{"formula": "bulk ZnO (P63mc) in which lead occupies 2.78% of the zinc positions (impurity density 1.2×10²¹ cm⁻³)", "case": "periodic array of neutral dopants, at the undoped r2SCAN lattice, no spin-orbit coupling", "xc": "LAK on r2SCAN geometries", "remark": "not checked against measurements; one dopant per cell can't show mixed charge states", "number of free carriers per dopant atom in the host bands": 0.00}
{"formula": "C2/m β-Ga2O3 with 8.33% Y-for-Ga substitution (3.2×10²¹ dopants per cm³)", "case": "periodic array of neutral dopants, site beside 6 O, at the undoped r2SCAN lattice, no spin-orbit coupling", "xc": "HSE06 on r2SCAN geometries", "remark": "not checked against measurements", "number of free carriers per dopant atom in the host bands": 0.00, "calculated energy gap of the pure host crystal [eV]": 4.151, "calculated occupied–unoccupied gap of the doped cell on the sampled k-grid [eV]": 4.465}